Computed values

Within r2SCAN+rVV10, a KNbO₃(001) thin-film capacitor (polar tetragonal P4mm phase) with TiN(001) electrodes at zero bias (short circuit) (16 cation planes thick, ending in NbO2 below and KO above, rock-salt TiN strained to fit the film, started as one domain, polarized away from the top interface, planes counted from the interface that the polarization points away from) (remark: not checked against measurements; the electrode is strained by up to 6.0%) is found to have a DOS at the Fermi level in cation layer 13 of 0.0047 per eV per cation, a DOS at the Fermi level in cation layer 14 of 0.36 per eV per cation, a DOS at the Fermi level in cation layer 15 of 0.0048 per eV per cation and a DOS at the Fermi level in cation layer 16 of 0.17 per eV per cation.